DFT results

Crystal & Space group & Case & Theory & Remark & Result & lab value \\
\hline
Cs3RbPd2Te4 & C2 & - & r2SCAN & - & average distance from Te to its 2 nearest neighbors 2.676 angstrom & - \\
Al$_{2}$IrPt & #119 & - & PBEsol & - & mean atomic volume 14 Å³ per atom & - \\
r-BS & #166 & - & LDA & - & mean atomic volume 13 Å³ per atom & - \\
HfNbO4 & I-4m2, No. 119 & under an applied pressure of 16 GPa & r2SCAN & doubtful & c-axis resistivity scaling figure of merit (ρ$_{0λ}$) 19.96 10⁻¹⁶ Ω m² & - \\
HgLi$_{2}$S$_{3}$SiTe & #8 & - & r2SCAN+D3(BJ)-ATM & - & calculated direct gap E$_{g}$,dir 1.674 eV & - \\
AlCdPS & #160 & - & MACE-MPA-0+D3(BJ) (machine-learned potential) & - & mean atomic volume 22 Å³ per atom & - \\
ordered MoAs$_{0.5}$P$_{0.5}$ & #44 & - & r2SCAN & - & D$_{calc}$ 8.069 g/cm³; average nearest-neighbor distance ⟨d$_{NN}$⟩ 2.480 angstrom; length of lattice vector a 3.269 angstrom; cell length b 3.272 angstrom; cell length c 11.46 angstrom; avg. NN distance at the Mo site (6 neighbors) 2.507 angstrom & - \\
Hf2ZrTiSi2 & Fmm2 & - & optB86b-vdW & - & mean atomic volume 18 Å³ per atom & - \\
MnNi5 & Cmmm & - & AM05 & doubtful: it includes the strain energy of another functional's geometry & ΔH$_{f}$ 0.0 eV per atom & - \\
O$_{7}$Sr$_{2}$Ta$_{2}$ & #12 & - & r2SCAN & doubtful & CBM effective mass 2.10 m₀ & - \\
Cl$_{4}$S$_{3}$Sc$_{4}$Se & #42 & - & rVV10 & doubtful & CBM effective mass 2.59 m₀ & - \\
ordered Cd$_{0.6}$Hg$_{0.4}$Te & #44 & - & rev-vdW-DF2 & doubtful: it includes the strain energy of another functional's geometry & ΔH$_{f}$ -0.3 eV per atom & - \\
GeSi6C & P-42m & - & r2SCAN & - & ΔH$_{f}$ 0.2 eV per atom & - \\
HNa & #160 & - & r2SCAN & - & softest optical mode frequency at q = 0 (negative if unstable) 101.2 cm^-1; relative permittivity ε$_{r}$ (electronic contribution, averaged over directions) 2.884; zero-frequency electronic refractive index (directional average) 1.698; birefringence Δn (n$_{e}$ − n$_{o}$) -0.006 & HNa (Fm-3m): refractive index 1.47 (at 589 nm, 298 K) \\
Sn2Si3C3 & Pm & -0.5% biaxial strain in the (100) plane & PBEsol & without LO-TO splitting & highest Γ-point phonon frequency 1022 cm^-1 & - \\
Al$_{2}$MnS$_{2}$Se$_{2}$ & #1 & - & PBEsol+DMFT & - & largest long-lived d-shell local moment in the paramagnetic state 4.808 μB; largest equal-time local magnetic moment of any d shell 4.828 μB & - \\
BaF$_{6}$V$_{2}$ & #162 & - & SevenNet-l3i5 (machine-learned potential) & not the ground state & mean atomic volume 17 Å³ per atom & - \\
AgCd$_{2}$Fe & #123 & - & PBEsol & - & average DOS within approximately ±0.2 eV of the Fermi level 0.593 states/eV per atom; average band velocity magnitude at E$_{F}$ 4.968 10⁵ m/s; spin polarisation in the vicinity of the Fermi level -43.44 %; Hill-averaged shear modulus G$_{H}$ 31.09 GPa; VRH-averaged elastic modulus E 84.93 GPa; elastic stiffness constant C$_{11}$ 172.2 GPa & - \\
B$_{5}$CZr$_{6}$ & #123 & - & PBEsol & - & softest optical mode frequency at q = 0 (negative if unstable) 70.54 cm^-1; phonon resistivity ρ$_{ph}$ perpendicular to c at T = 300 K 10.26 uOhm cm; c-axis resistivity due to electron-phonon scattering at 300 K 13.75 uOhm cm; λ 0.413; 300 K electron mean free path 7.984 nm & - \\
HfPdTiZr & #99 & - & HSE06 & - & average DOS within approximately ±0.2 eV of the Fermi level 0.692 states/eV per atom; average band velocity magnitude at E$_{F}$ 3.526 10⁵ m/s & - \\
Al$_{2}$In$_{4}$N$_{5}$Sb & #156 & - & PBEsol & - & ΔH$_{f}$ -0.1 eV per atom & - \\
Cu$_{2}$IrRh & #99 & - & PET-OMat-S (machine-learned potential) & without LO-TO splitting & highest Γ-point phonon frequency 240 cm^-1 & - \\
Sb$_{2}$Se$_{2}$Te & #166 & uniaxial [11-20] strain of -3%, laterally clamped & r2SCAN+D3(BJ) & - & average nearest-neighbor distance ⟨d$_{NN}$⟩ 2.845 angstrom; shortest Sb–neighbor distance in the first coordination shell 2.776 angstrom; distance from Sb to its farthest first-shell neighbor 3.122 angstrom & - \\
F$_{6}$Na$_{8}$S & #148 & - & PBEsol & - & softest optical mode frequency at q = 0 (negative if unstable) 65.52 cm^-1; relative permittivity ε$_{r}$ (electronic contribution, averaged over directions) 2.226; zero-frequency electronic refractive index (directional average) 1.492; birefringence Δn (n$_{e}$ − n$_{o}$) 0.003 & - \\